Simulation summary

DFT (r2SCAN) gives BaHBrCl in Pm, No. 6 ((001) in-plane biaxial strain of -0.5%) a static dielectric constant κ of 8.1.
DFT (r2SCAN) predicts that CaAl2S4 in Cccm, No. 66 has a static dielectric constant κ of 9.8.
GAM predicts that YGaAl2N4 in Pmm2, No. 25 has a static dielectric constant κ of 11.6.
DFT (PBEsol) predicts that MgBe7S5Se3 in P3m1, No. 156 has a static dielectric constant κ of 7.7.
DFT (PBEsol) predicts that Mg4Se3Te in Cm, No. 8 (under uniaxial strain of +1% in the [010] direction, other dimensions fixed) has a static dielectric constant κ of 7.7.
DFT (r2SCAN) predicts that CdBeSSe in Pmn2_1, No. 31 has a static dielectric constant κ of 8.9.
DFT (r2SCAN) predicts that BeZn3Te4 in I-42m, No. 121 ((001) in-plane biaxial strain of +2%) has a static dielectric constant κ of 10.3.
DFT (r2SCAN) predicts that BeMgCd2Te4 in P-42m (-1.6% biaxial strain in the (001) plane) has a static dielectric constant κ of 9.4.
DFT (PBEsol) gives CdZn3Te4 in P-4m2, No. 115 ((001) in-plane biaxial strain of -1.6%) (remark: doubtful) a static dielectric constant κ of 11.6.
r2SCAN+D3(BJ) predicts that baddeleyite-type NbNO in P21/c (+1% biaxial strain in the (010) plane) has a static dielectric constant κ of 29.4.
DFT (PBEsol) gives Y2Ag2Se3S in Cm, No. 8 a static dielectric constant κ of 15.2.
DFT (r2SCAN) gives Mg2Cd2Zn2Te5S in C2, No. 5 a static dielectric constant κ of 9.6.
DFT (r2SCAN) gives Rb2AuCuSe2 in C2/m, No. 12 (ε_[001] = -2%, uniaxial) a static dielectric constant κ of 7.4.
DFT (r2SCAN) predicts that ZrF4 in Fddd, No. 70 (at the lattice parameters of PtF4) has a static dielectric constant κ of 11.4.
DFT (PBEsol) gives Sr2LuAsO6 in C2/m, No. 12 a static dielectric constant κ of 20.8.
DFT (r2SCAN) predicts that Ba2InTaO6 in Fm-3m has a static dielectric constant κ of 26.0. As measured, it has a static permittivity of 37.2 (ceramic, microwave frequency).
DFT (r2SCAN) gives K2Li4LaAcAs4 in C2/m, No. 12 ((001) in-plane biaxial strain of -0.5%) (remark: doubtful) a static dielectric constant κ of 18.1.
r2SCAN+D3(BJ)-ATM gives ilmenite-type NaNbO3 in R-3 a static dielectric constant κ of 13.9. As measured, NaNbO3 (Pbcm) has a static permittivity of 600 (single crystal).
DFT (PBEsol) predicts that Cs3TlF4 in R3m has a static dielectric constant κ of 8.9.
DFT (PBEsol) gives BaBiAsB2O7 in R3, No. 146 a static dielectric constant κ of 16.5.
DFT (r2SCAN) predicts that Ga2Al2PSb3 in Fmm2, No. 42 (remark: doubtful) has a static dielectric constant κ of 13.2.
r2SCAN+D4 gives Ba4SeTe3 in Pmmm, No. 47 ((001) biaxial strain, ε∥ = -2.4%, ε⊥ = 0) a static dielectric constant κ of 11.4.
DFT (PBEsol) predicts that Ag2Al2STeSe2 in C2, No. 5 ((001) biaxial strain, ε∥ = +1%, ε⊥ = 0) (remark: doubtful) has a static dielectric constant κ of 10.0.
DFT (PBEsol) gives LaYO2Te in I4mm, No. 107 a static dielectric constant κ of 21.9.